First-principles data

Crystal	Symmetry	System	Theory	Remark	Result
β-silicon nitride	P6_3/m, #176	antimony replacing silicon (Sb_Si), total magnetization (μB): 0 for q = -1, 1 for q = -2	HSE	it has rearranged away from the named sites; such values missed their lab check	relaxation energy (charge -1, from the geometry of charge -2) 1.06 eV; Huang Rhys factor (charge -1, from the geometry of charge -2) 24; effective phonon energy (charge -1, along the -1/-2 configuration coordinate) 39 meV; relaxation energy (charge -2, from the geometry of charge -1) 0.98 eV; Huang Rhys factor (charge -2, from the geometry of charge -1) 25; effective phonon energy (charge -2, along the -1/-2 configuration coordinate) 33 meV
monoclinic hafnium oxide	P2_1/c, #14	palladium replacing hafnium (Pd_Hf), total magnetic moment 1 μB for q = -1 and 0 μB for q = -2, metastable configuration at q = -2	DD-r2SCAN	a lower electronic state was found; such values missed their lab check	relaxation energy (charge -1, from the geometry of charge -2) 1.10 eV; Huang Rhys factor (charge -1, from the geometry of charge -2) 26; effective phonon energy (charge -1, along the -1/-2 configuration coordinate) 36 meV; relaxation energy (charge -2, from the geometry of charge -1) 1.12 eV; Huang Rhys factor (charge -2, from the geometry of charge -1) 29; effective phonon energy (charge -2, along the -1/-2 configuration coordinate) 33 meV
wurtzite GaN	P63mc	F on N's site, net spin 0 μB at charge +2 and 1 μB at charge +1	r²SCAN	one charge is never the lowest (negative U); such values missed their lab check	relaxation energy (charge +2, from the geometry of charge +1) 1.18 eV
alpha-quartz silica	P3_221, #154	copper replacing silicon (Cu_Si), total magnetization (μB): 3 for q = 0, 2 for q = -1	HSE	such values missed their lab check	relaxation energy (charge 0, from the geometry of charge -1) 0.89 eV; Huang Rhys factor (charge 0, from the geometry of charge -1) 27; effective phonon energy (charge 0, along the 0/-1 configuration coordinate) 23 meV; relaxation energy (charge -1, from the geometry of charge 0) 0.97 eV; Huang Rhys factor (charge -1, from the geometry of charge 0) 28; effective phonon energy (charge -1, along the 0/-1 configuration coordinate) 26 meV